DFT results

We ran DFT-PBE on FePd2PtNi4 [No. 99] (+0.75% uniaxial strain along [001]) and found that its average DOS within approximately ±0.2 eV of the Fermi level is 1.250 states/eV per atom, its electron spin polarization in an energy window around E_F is -59.81 %, its maximum site-projected spin moment is 3.029 Bohr magnetons, its elastic strain energy is 0.264 meV/atom and its σ_uniaxial (tensile > 0) is 0.896 GPa.

When Mg2AsCl [No. 156] (+2.4% biaxial strain in the (0001) plane, other dimensions held) is calculated with DFT-PBEsol, the lowest optical phonon frequency at Γ (imaginary shown as negative) is 60.37 cm^-1.

When GaAlP2 [No. 115] (+1.5% uniaxial strain along [100]) is calculated with rSCAN, the volume per atom is 21 Å3/atom.

We ran PET-MAD-S 1.6 (machine-learned potential) on Ge7Si [No. 25] (+3% biaxial strain in the (100) plane, other dimensions held) and found that its lowest optical phonon frequency at Γ (imaginary shown as negative) is 75.50 cm^-1.

We ran DFT (LDA) on trisodium phosphate [No. 121] (remark: doubtful) and found that its orientationally averaged effective hole mass (harmonic average) is 6.668 m_0.

We ran DFT-PBE on TaMo3As4 [No. 187] and found that its heat of formation is -0.3 eV atom⁻¹.

When calcium sulfide [No. 225] (on the lattice of CaSe) is calculated with DFT-r2SCAN, the CBM effective mass is 0.47 m_0.

When CsSnI2Br perovskite [P4/mmm] is calculated with DFT-PBEsol (remark: without LO-TO splitting), the ω_max(Γ) is 50 cm^-1.